Computed values

## gas-phase dissociative electron attachment e⁻ + Mo(NtBu)Cl2 → Mo(NtBu)Cl + Cl⁻
B2GP-PLYP-D3(BJ)//ωB97X-D3(BJ) results
remark: not checked against measurements
thermochemical onset at 0 K: 0.79 eV

## rutile TiO2 with 2 Al for Ti and 1 O vacancy in 8 formula units, lowest arrangement found, (110) film clamped to the lattice of SnO2, space group P1, the ideal rutile cell's axes a ≤ b, single domain at 0 K and fixed strain
r²SCAN+rVV10 with PBEsol's Born charges and ε∞ results
remark: this method missed its lab check; the cell is polar, so this may be a frozen ferroelectric's response; undoped rutile TiO2 comes out much too soft
lowest principal value of the static dielectric constant κ: 31.0
intermediate principal static dielectric constant: 50.4
max. principal static k-value: 57.6

## CF3COOH on freestanding 1L-MoS2, molecular adsorption, coverage 0.72 nm⁻²
r²SCAN+rVV10 results
shortest non-bonded adsorbate C to surface S distance: 3.22 Å
largest Δd(C-F) on adsorption: 0.005 Å
largest Δd(O-H) on adsorption: 0.003 Å
largest Δd(C-O) on adsorption: -0.003 Å

## amorphous InGaZnO4 (a-InGaZnO4), Zn atom (neighbours O at 1.90, 1.97 and 2.03 Å; H at 1.78 Å; nearest metal Zn at 3.01 Å; 1.78 Å from the defect) at an O vacancy holding two H (charge +2; as one H on metal and a hydroxyl; the missing O was bonded to 3 In and 1 Zn; nearest metals In at 1.8 Å, Zn at 2.0 Å, In at 2.4 Å, In at 2.6 Å and Ga at 3.5 Å)
LAK on r²SCAN geometries results
remark: such values missed their lab check; a learned potential made the glass; includes a lasting rearrangement of the glass
⁶⁷Zn NQCC (C_Q): -26.1 MHz
asymmetry parameter of the nuclear quadrupole interaction: 0.63

## gas-phase reaction Ag(NEtMe) → Ag + NEtMe
a collision-limit estimate on ωB97M(2)//PBE0-D3(BJ) results
remark: not checked against measurements
log10(k∞,max/s⁻¹) at 200 °C: 2.6
log10(k∞,max/s⁻¹) at 300 °C: 5.0
log10(k∞,max/s⁻¹) at 400 °C: 6.6

## orthorhombic LuNiSi2 [Cmcm, #63], structure optimized with r2SCAN, axes chosen so that b > c > a
PBEsol + Boltzmann transport with a constant relaxation time results
remark: the same calculation in r2SCAN missed its lab check on Hall coefficients for a constant mean free path; a component's sign depends on the scattering that is assumed
ordinary RH at 295 K (H ∥ a, low-field limit, negative if electron-like): 2.92 ×10⁻¹⁰ m³/C
ordinary low-field Hall coefficient RH for B ∥ b at 295 K (negative for electrons): -0.461 ×10⁻¹⁰ m³/C
ordinary Hall resistivity per unit field ρH/B at 295 K for weak B along c (negative for electron-like conduction): 1.81 ×10⁻¹⁰ m³/C
directionally averaged low-field Hall coefficient R0 at T = 295 K: 1.43 ×10⁻¹⁰ m³/C

## the reaction cyclo[C(CHCH3)CHCHCHCHCH]* + O* → cyclo[C(CHCH2)CHCHCHCHCH]* + OH* on Mo(110)
r²SCAN+rVV10//rev-vdW-DF2 results
remark: not checked against measurements
ΔE of reaction with adsorbates at infinite separation: 0.41 eV

## non-crystalline GeO2, reaction Ge-O + H2 → Ge-H + H-O of one molecule with one Ge-O bond, one typical bond, r = 1.76 Å, θ(Ge–O–Ge) = 126°, nearest neighbors of attacked Ge: 4 O, of leaving O: 2 Ge
PBE0-D3(BJ) on r²SCAN+rVV10 geometries results
remark: the same calculation in r2SCAN+rVV10 missed its lab check on reaction energies; a learned potential made the glass; reducing the cations instead may be far more favourable
energy of the product minus that of the free molecule plus the empty glass: 0.41 eV

## amorphous Si3N4 with 4.3 NH2 and 4.3 NH per nm², reaction N-H* + Ru(EtCp)2 → N-Ru(EtCp)* + EtCpH (Ru(EtCp)2 = bis(ethylcyclopentadienyl)ruthenium) at a full inhibitor layer of butanoic acid (bound by nPrCOOH + NH2* → C4H7O2* + NH3; 4.3 per nm²), less one molecule per cell,, 1.16 nm² cell
ωB97M-V//r²SCAN+rVV10 results
remark: not checked against measurements; its edge-sharing tetrahedra may be unusually reactive; one patch of a glass that a learned potential made; the slab has a lower form
reaction energy before product desorption, relative to the separated reactants: 1.92 eV

## zincblende InAs, substitutional germanium on the arsenic site (Ge(As))
hybrid DFT (HSE06) results
remark: this method missed its lab check
maximum stable charge state: 0.00 e
lower end of the stable charge-state range: -1 e

## amorphous Al2O3 with 7.2 OH per nm², reaction [C2H3O2]* + AlMe2(OiPr) → Me* + [C2H3O2]AlMe(OiPr)* (AlMe2(OiPr) = isopropoxodimethylaluminium) at a full inhibitor layer of acetic acid (bound by AcOH + OH* → C2H3O2* + H2O; 5.4 per nm²), less one molecule per cell,, 1.11 nm² cell, gas at 10 Pa
transition-state theory on rev-vdW-DF2//r²SCAN+rVV10 results
remark: not checked against measurements; an unconfirmed saddle; one patch of a glass that a learned potential made; the product can fall back, so it assumes a further step that takes 1 s; the reference layer relaxed to a lower form; the slab has a lower form; with estimated vibrations
base-10 logarithm of the per-site net rate in s⁻¹ at 150 °C, assuming no competing reactions: -15.4
base-10 logarithm of the per-site net rate in s⁻¹ at 250 °C, assuming no competing reactions: -15.8
base-10 logarithm of the per-site net rate in s⁻¹ at 350 °C, assuming no competing reactions: -16.0

## amorphous 1:2:1 indium-gallium-zinc oxide, Zn atom (bonded to 4 O; to 5 O without the defect; 1.81 Å from the defect) at an O vacancy (charge 0; the missing O was bonded to 1 In, 1 Ga and 1 Zn; nearest metals Ga at 1.6 Å, Zn at 1.8 Å, In at 2.0 Å, Zn at 3.4 Å and Ga at 3.5 Å)
DFT (r2SCAN) results
remark: not checked against measurements; a learned potential made the glass; with the core hole its sign may differ
Zn 1s binding energy shift in the initial-state approximation, relative to the Zn mean in the pristine film: 0.61 eV
initial-state Zn 1s core-level binding energy shift relative to the same atom in the defect-free structure: 0.83 eV

## outward diffusion of H at the Si-terminated MnP-type RhSi(011) surface, axes b < a < c, 1.3 H atoms/nm², from its most stable site up to 2.15 Å deep to that on the surface
RPBE on rescaled rev-vdW-DF2 geometries results
remark: not checked against measurements
Ea (overall, without ZPE): 0.25 eV

## C absorbed interstitially just under the Al-terminated (001) surface of CuAl2 (θ phase), 1.4 C atoms/nm², lowest-energy site within 2.15 Å below the surface
rev-vdW-DF2 results
C local vibrational mode (LVM) frequency, lowest of three, host frozen: 442 cm-1
second lowest of the three C normal-mode frequencies in a rigid host: 492 cm-1
largest of the three carbon vibration frequencies in the rigid-lattice approximation: 605 cm-1

## baddeleyite-type HfO2, substitutional nitrogen on the oxygen site (N(O)), three-coordinate oxygen site, charge state -1, defect density 1 × 10^20 cm^-3, without electron-phonon scattering, orientationally averaged
r²SCAN + T-matrix and Boltzmann transport results
remark: this method missed its lab check on dopants that give free carriers; the defect's scattering is probably a little low; the host's anharmonic force constants fit less well than usual
κL reduction at 300 K: 2.7 %
1/κ_defective − 1/κ_pristine at 300 K: 2.1 m K/kW

## gas-phase reaction Ge2H6 + HF → GeH2(GeH3)F + H2
ωB97M(2)//PBE0-D3(BJ) results
remark: not checked against measurements; the barrier from the reactants' complex may be much higher
enthalpy of activation at 298 K (one step, relative to separated reactants): 161.3 kJ/mol